DFT results

With DFT-r2SCAN, we obtain for intermetallic Ba8Rh3Au2 in C2/m, #12 a theoretical band gap of 0.00 eV.
Calculations on Ag2PbPdCl8 (silver lead palladium chloride) in P2/m, #10 with r2SCAN+rVV10 yield a theoretical band gap of 0.00 eV.
With DFT-r2SCAN, we obtain for ZrCu2 in Cmcm a theoretical band gap of 0.00 eV.
Calculations on CuSb2F8 in C2/m, #12 with r2SCAN+rVV10 yield a theoretical band gap of 1.56 eV.
Calculations on NaCaMgFeSi4O12 in C2, #5 with DFT-HSE06 yield a theoretical band gap of 4.29 eV.
Calculations on intermetallic Rh3Sn7 in Im-3m, #229 with DFT-r2SCAN yield a theoretical band gap of 0.00 eV.
With DFT-HSE06, we obtain for Cs2Zn2O3 in C2/m a theoretical band gap of 3.33 eV.
With DFT-HSE06, we obtain for CoHPO3·H2O in Pca21 a theoretical band gap of 4.59 eV.
With DFT-HSE06, we obtain for Na2MgH4 (sodium magnesium hydride) in I41/acd, #142 a theoretical band gap of 4.53 eV.
With DFT-r2SCAN, we obtain for LiMgPtAl in F-43m a theoretical band gap of 0.00 eV.
With DFT-HSE06, we obtain for Sr2SnSbAs in P21/m, #11 a theoretical band gap of 0.73 eV.
With DFT-HSE06, we obtain for Li4CoO4 in P-1 a theoretical band gap of 3.02 eV.